Calculated properties

trigonal Hf6In2N (No. 164)
functional: OFR2
remark: doubtful: it includes the strain energy of another functional's geometry
E_form: -0.58 eV atom⁻¹

tetragonal MoRu3Al2 (No. 123)
functional: GGA-PBEsol
E_form: -0.45 eV atom⁻¹

tetragonal Ti5Ru4Al (No. 123)
functional: r²SCAN
E_form: -0.74 eV atom⁻¹

MgLaPd2Al (P4/nmm)
functional: r²SCAN
E_form: -0.78 eV atom⁻¹

monoclinic Ba3ZnInGe2 (No. 15)
functional: DFT-LDA
remark: doubtful: it includes the strain energy of another functional's geometry
E_form: -0.53 eV atom⁻¹

monoclinic Y5S6 (No. 12)
functional: DFT-LDA
remark: doubtful: it includes the strain energy of another functional's geometry
E_form: -2.33 eV atom⁻¹

Y2SiGeO7 (P43)
functional: r²SCAN
E_form: -3.18 eV atom⁻¹

BaSrIn (F-43m)
functional: HSE
remark: doubtful: it includes the strain energy of another functional's geometry
E_form: -0.25 eV atom⁻¹

orthorhombic Ta4Mo2ZnGa3 (No. 38)
functional: r²SCAN
E_form: -0.21 eV atom⁻¹

tetragonal Al2SbP (No. 122)
functional: HSE
E_form: -0.36 eV atom⁻¹

monoclinic Cd3Zn2Te5 (No. 8)
functional: BEEF-vdW
remark: doubtful: it includes the strain energy of another functional's geometry
E_form: -0.44 eV atom⁻¹

monoclinic ScTeSe4 (No. 12)
functional: DFT-LDA
remark: doubtful: it includes the strain energy of another functional's geometry
E_form: -0.62 eV atom⁻¹

Sn3SiS6 (R3)
functional: rev-vdW-DF2
E_form: -0.47 eV atom⁻¹

monoclinic In3GaAl4Sb8 (No. 6)
functional: GGA-PBEsol
E_form: -0.08 eV atom⁻¹

orthorhombic Rb2TlBr3 (No. 71)
functional: HSE
E_form: -1.62 eV atom⁻¹

monoclinic ZrSe2I2 (No. 12), 2D form, 1L nanosheet
functional: DFT-LDA
remark: doubtful: it includes the strain energy of another functional's geometry
E_form: -1.11 eV atom⁻¹